Computed values

r²SCAN+rVV10 run on LiTlPbCl6 (P-31c, trigonal) finished: electrons per atom (filled shells, Tl 6s) = 1.0, band centre from the valence band top (filled shells, Tl 6s) = -6.13 eV, electrons per atom (filled shells, Tl 6p) = 1.3, electrons per atom (filled shells, Pb 6s) = 2.0, band centre from the valence band top (filled shells, Pb 6s) = -5.86 eV, electrons per atom (filled shells, Pb 6p) = 1.2
r2SCAN meta-GGA run on CrSbTe (P213) finished: electrons per atom (filled shells, Te 5s) = 1.8, band centre from the valence band top (filled shells, Te 5s) = -11.28 eV, electrons per atom (filled shells, Te 5p) = 4.3, band centre from the valence band top (filled shells, Te 5p) = -2.90 eV
r2SCAN meta-GGA run on MnPt3Al (C2/c, monoclinic) finished: electrons per atom (filled shells, Mn 3d) = 5.5, band centre from the Fermi level (filled shells, Mn 3d) = -3.18 eV, electrons per atom (filled shells, Pt 5d) = 9.1, band centre from the Fermi level (filled shells, Pt 5d) = -3.58 eV, electrons per atom (filled shells, Al 3p) = 2.3, band centre from the Fermi level (filled shells, Al 3p) = -4.60 eV
r²SCAN+rVV10 run on PbPdNpSe3 (P2_1/m, monoclinic) finished: electrons per atom (filled shells, Np 5f) = 4.1, band centre from the Fermi level (filled shells, Np 5f) = -0.83 eV, electrons per atom (filled shells, Se 4p) = 4.4, band centre from the Fermi level (filled shells, Se 4p) = -2.92 eV
r2SCAN meta-GGA run on Hf2MoO4(PO4)2 (Pbcn) finished: electrons per atom (filled shells, O 2p) = 4.9, band centre from the valence band top (filled shells, O 2p) = -2.52 eV
r²SCAN+rVV10 run on Ba4AsI5 (C2/m, monoclinic) finished: electrons per atom (filled shells, Ba 5p) = 6.0, band centre from the valence band top (filled shells, Ba 5p) = -13.15 eV, electrons per atom (filled shells, As 4s) = 1.8, band centre from the valence band top (filled shells, As 4s) = -8.25 eV, electrons per atom (filled shells, As 4p) = 5.0, band centre from the valence band top (filled shells, As 4p) = -0.27 eV
r²SCAN+rVV10 run on C17H15NO2S (P-1) finished: electrons per atom (filled shells, N 2p) = 3.7, band centre from the valence band top (filled shells, N 2p) = -6.19 eV, electrons per atom (filled shells, S 3p) = 3.9, band centre from the valence band top (filled shells, S 3p) = -3.02 eV
r2SCAN meta-GGA run on Ti11Sb5 (I422, tetragonal) finished: electrons per atom (filled shells, Ti 3d) = 3.0, band centre from the Fermi level (filled shells, Ti 3d) = -1.34 eV, electrons per atom (filled shells, Sb 5s) = 1.5, band centre from the Fermi level (filled shells, Sb 5s) = -10.41 eV, electrons per atom (filled shells, Sb 5p) = 3.8, band centre from the Fermi level (filled shells, Sb 5p) = -3.81 eV
r2SCAN meta-GGA run on Bi2Au5F21 (P-1, triclinic) finished: electrons per atom (filled shells, F 2p) = 5.6, band centre from the valence band top (filled shells, F 2p) = -2.89 eV
r2SCAN meta-GGA run on La2CoIr3P4 (P-4m2, tetragonal) finished: electrons per atom (filled shells, Ir 5d) = 7.9, band centre from the Fermi level (filled shells, Ir 5d) = -3.51 eV, electrons per atom (filled shells, P 3p) = 3.5, band centre from the Fermi level (filled shells, P 3p) = -4.80 eV
r2SCAN meta-GGA run on Sr2MgZn2Sn2(PO4)4 (P1) finished: electrons per atom (filled shells, Zn 3d) = 10, band centre from the valence band top (filled shells, Zn 3d) = -5.88 eV, electrons per atom (filled shells, Sn 5s) = 1.7, band centre from the valence band top (filled shells, Sn 5s) = -4.76 eV, electrons per atom (filled shells, Sn 5p) = 1.2, band centre from the valence band top (filled shells, Sn 5p) = -4.17 eV
r2SCAN meta-GGA run on CuZnCr4Se8 (F-43m) finished: electrons per atom (filled shells, Se 4p) = 4.7, band centre from the Fermi level (filled shells, Se 4p) = -2.97 eV
r²SCAN+rVV10 run on Cs3RhCl6 (C2/m) finished: electrons per atom (filled shells, Cs 5p) = 6.0, band centre from the valence band top (filled shells, Cs 5p) = -7.11 eV, electrons per atom (filled shells, Rh 4d) = 7.6, band centre from the valence band top (filled shells, Rh 4d) = -1.83 eV, electrons per atom (filled shells, Cl 3p) = 5.6, band centre from the valence band top (filled shells, Cl 3p) = -2.18 eV
r2SCAN meta-GGA run on Nb14WSb (Cmmm, orthorhombic) finished: electrons per atom (filled shells, Nb 4d) = 4.3, band centre from the Fermi level (filled shells, Nb 4d) = -1.74 eV, electrons per atom (filled shells, W 5d) = 4.9, band centre from the Fermi level (filled shells, W 5d) = -2.02 eV, electrons per atom (filled shells, Sb 5s) = 1.4, band centre from the Fermi level (filled shells, Sb 5s) = -10.92 eV
r2SCAN meta-GGA run on NbMn2P12 (C2/c) finished: electrons per atom (filled shells, Nb 4d) = 4.2, band centre from the valence band top (filled shells, Nb 4d) = -2.64 eV, electrons per atom (filled shells, Mn 3d) = 6.2, band centre from the valence band top (filled shells, Mn 3d) = -1.68 eV, electrons per atom (filled shells, P 3p) = 3.4, band centre from the valence band top (filled shells, P 3p) = -4.59 eV
r²SCAN+rVV10 run on C18H10Cl6N4 (C2/c, monoclinic) finished: electrons per atom (filled shells, C 2p) = 2.6, band centre from the valence band top (filled shells, C 2p) = -5.46 eV, electrons per atom (filled shells, H 1s) = 0.7, band centre from the valence band top (filled shells, H 1s) = -6.28 eV, electrons per atom (filled shells, N 2p) = 3.5, band centre from the valence band top (filled shells, N 2p) = -3.64 eV
r²SCAN+rVV10 run on Hg2Sb3Cl (C2/c, monoclinic) finished: electrons per atom (filled shells, Hg 5d) = 9.9, band centre from the valence band top (filled shells, Hg 5d) = -6.71 eV, electrons per atom (filled shells, Sb 5s) = 1.8, band centre from the valence band top (filled shells, Sb 5s) = -8.93 eV, electrons per atom (filled shells, Sb 5p) = 3.4, band centre from the valence band top (filled shells, Sb 5p) = -2.55 eV
r2SCAN meta-GGA run on TiNiCuGa (F-43m, cubic) finished: electrons per atom (filled shells, Ga 4s) = 1.2, band centre from the Fermi level (filled shells, Ga 4s) = -7.60 eV, electrons per atom (filled shells, Ga 4p) = 2.9, band centre from the Fermi level (filled shells, Ga 4p) = -3.54 eV
r2SCAN meta-GGA run on Cu2CoTe3 (C2/m, monoclinic) finished: electrons per atom (filled shells, Te 5p) = 4.4, band centre from the Fermi level (filled shells, Te 5p) = -3.53 eV
r2SCAN meta-GGA run on CaGa2Ge2 (P-3m1, trigonal) finished: electrons per atom (filled shells, Ga 4s) = 1.0, band centre from the Fermi level (filled shells, Ga 4s) = -7.13 eV, electrons per atom (filled shells, Ga 4p) = 1.9, band centre from the Fermi level (filled shells, Ga 4p) = -4.61 eV, electrons per atom (filled shells, Ge 4s) = 1.4, band centre from the Fermi level (filled shells, Ge 4s) = -8.73 eV
r²SCAN+rVV10 run on C6H7ClIN (Pca2_1, orthorhombic) finished: electrons per atom (filled shells, C 2p) = 2.9, band centre from the valence band top (filled shells, C 2p) = -4.70 eV, electrons per atom (filled shells, H 1s) = 0.6, band centre from the valence band top (filled shells, H 1s) = -6.33 eV, electrons per atom (filled shells, N 2p) = 3.9, band centre from the valence band top (filled shells, N 2p) = -7.71 eV
r2SCAN meta-GGA run on Li2RhPtCd2In2 (P-4m2) finished: electrons per atom (filled shells, Rh 4d) = 8.7, band centre from the Fermi level (filled shells, Rh 4d) = -2.06 eV, electrons per atom (filled shells, Pt 5d) = 9.2, band centre from the Fermi level (filled shells, Pt 5d) = -3.24 eV, electrons per atom (filled shells, Cd 4d) = 10, band centre from the Fermi level (filled shells, Cd 4d) = -9.12 eV
r2SCAN meta-GGA run on Pt3Al (P4/mbm, tetragonal) finished: electrons per atom (filled shells, Pt 5d) = 9.0, band centre from the Fermi level (filled shells, Pt 5d) = -3.59 eV, electrons per atom (filled shells, Al 3p) = 2.1, band centre from the Fermi level (filled shells, Al 3p) = -4.98 eV
r2SCAN meta-GGA run on LaPtAuAl5 (Imm2) finished: electrons per atom (filled shells, Au 5d) = 9.5, band centre from the Fermi level (filled shells, Au 5d) = -6.40 eV, electrons per atom (filled shells, Al 3p) = 2.2, band centre from the Fermi level (filled shells, Al 3p) = -3.91 eV